DFT results

magnesium cadmium zinc oxide (Mg3Cd2Zn3O8) (P3m1) | PBE+D3 | hole mass (harmonic mean over directions) 0.804 m_e
copper aluminum iodide (CuAlI4), freestanding sheet | GLLB-SC | hole mass (harmonic mean over directions) 0.682 m_e
MgZnSi2O6 (R3) | LDA | hole mass (harmonic mean over directions) 2.101 m_e | shear modulus (Hill average) 109.8 GPa | Young's modulus (Hill average) 282.3 GPa | elastic constant C11 461.1 GPa | elastic constant C12 165.0 GPa
NiO (R-3m), +1.2% uniaxial strain along [0001] | PBEsol (remark: doubtful) | hole mass (harmonic mean over directions) 0.909 m_e; vs experimental value: unstrained NiO (rocksalt, Fm-3m): hole mass = 6 m_e
ScInSi2O7 (C2), +2% biaxial strain in the (010) plane | PBE (remark: doubtful) | hole mass (harmonic mean over directions) 2.409 m_e
CaMgSeTe (R3m) | PBE | hole mass (harmonic mean over directions) 0.380 m_e | shear modulus (Hill average) 26.86 GPa | Young's modulus (Hill average) 67.57 GPa | elastic constant C11 79.83 GPa | elastic constant C12 29.77 GPa
4H-tin(IV) sulfide (P6_3mc) | optB86b-vdW | hole mass (harmonic mean over directions) 1.415 m_e
Sc4In3YN8 (Pm) | PBEsol | hole mass (harmonic mean over directions) 0.595 m_e
TiSnSi2O8 (Pm) | PBEsol | hole mass (harmonic mean over directions) 1.536 m_e
SrFe2HfO6 (R3), +1% biaxial strain in the (0001) plane | PBE | hole mass (harmonic mean over directions) 3.127 m_e | largest spin moment on one atom 3.740 μB | energy relative to the unstrained cell 1.992 meV/atom | mean in-plane stress, positive in tension 2.827 GPa
TiBr2 (titanium dibromide), freestanding sheet, on the lattice of ZrBr2 | LDA (remark: doubtful: the gap is so narrow that the bands may be inverted) | hole mass (harmonic mean over directions) 1.664 m_e
paraelectric antimony sulfide iodide | r2SCAN+D3(BJ) (remark: doubtful) | hole mass (harmonic mean over directions) 0.617 m_e